Simulation summary

At the SevenNet-l3i5 (machine-learned potential) level, a ZnSiN2(11-20) slab in P3m1 (6.2 Å thick layer) shows a surface energy γ of 1.04 J m⁻².